Computed values

formula; system; functional; remark; overall ΔE per removed atom [eV]
fluorinated anatase TiO2(101), with 10.3 F per nm²; reaction Ti* + 4 F* + Hacac(g) → Ti vacancy + TiF3(acac)(g) + HF(g) at a top Ti atom (originally bonded to 4 O and 2 F), 1.16 nm² cell; RPBE//r²SCAN+rVV10; r2SCAN+rVV10 missed its lab check on which materials etch; 1.49